{"formula": "SrSb2", "sg": "#11", "case": "Zr substitutional on Sr (Zr_Sr), 1 in 8", "xc": "HSE06", "density of electronic states g(E) within roughly 0.4 eV on either side of the Fermi level [states/eV per atom]": 0.247}
{"formula": "Sr2LaCoMnO7", "sg": "#107", "case": "neutral missing O atom (V_O) (next to 1 Co), 48-atom cell", "xc": "r²SCAN", "density of electronic states g(E) within roughly 0.4 eV on either side of the Fermi level [states/eV per atom]": 0.141, "DOS spin polarization near EF [%]": 6.03, "highest spin moment of any atom [μB]": 2.809}
{"formula": "Mg12RhIn3", "sg": "#123", "xc": "OFR2", "density of electronic states g(E) within roughly 0.4 eV on either side of the Fermi level [states/eV per atom]": 0.435}
{"formula": "UOs2Si2", "sg": "#12", "xc": "SOGGA", "density of electronic states g(E) within roughly 0.4 eV on either side of the Fermi level [states/eV per atom]": 1.169, "highest spin moment of any atom [μB]": 1.381}
{"formula": "Mg3Y2Co2", "sg": "Cmmm", "case": "neutral Y vacancy, 35-atom cell", "xc": "PBEsol", "density of electronic states g(E) within roughly 0.4 eV on either side of the Fermi level [states/eV per atom]": 0.805, "DOS spin polarization near EF [%]": -23.60, "net μ_spin per cell [μB]": 4.979, "highest spin moment of any atom [μB]": 0.885}
{"formula": "Ca2Zn3Ga4Sn", "sg": "#21", "case": "In substitutional on Zn (In_Zn) (8-fold site), 1 in 9", "xc": "AM05", "density of electronic states g(E) within roughly 0.4 eV on either side of the Fermi level [states/eV per atom]": 0.260}
{"formula": "ordered Hf1.5Ti0.5Ru", "sg": "#38", "xc": "r²SCAN", "density of electronic states g(E) within roughly 0.4 eV on either side of the Fermi level [states/eV per atom]": 0.934, "enthalpy of mixing ΔH_mix from the I4/mmm end members Hf2Ru and Ti2Ru [meV per atom]": 20.53}
{"formula": "CaPtAs", "sg": "#187", "case": "neutral missing Ca atom (V_Ca), 24-atom cell", "xc": "AM05", "remark": "doubtful", "density of electronic states g(E) within roughly 0.4 eV on either side of the Fermi level [states/eV per atom]": 0.452}